Computed values

According to r²SCAN+rVV10, TiCr2LiSe6 (P-3m1, No. 164) has an E_f of -1.02 eV/atom. According to r²SCAN, ZnAg3Ca2 (Fmmm, No. 69) has an E_f of -0.26 eV/atom. According to r²SCAN, IrNi3Fe2 (P21/m, No. 11) has an E_f of -0.11 eV/atom. According to r²SCAN+rVV10, La5CaTe8 (I-4, No. 82) has an E_f of -1.87 eV/atom. At the r²SCAN level, CdRuEuH6 (F-43m, No. 216) shows an E_f of -0.36 eV/atom. According to r²SCAN, Al2GaAg8 (C2/m, No. 12) has an E_f of -0.02 eV/atom. According to r²SCAN, RuZnMg2O6 (R3, No. 146) has an E_f of -1.85 eV/atom. According to r²SCAN, Y2ScIn2 (Immm) has an E_f of -0.51 eV/atom.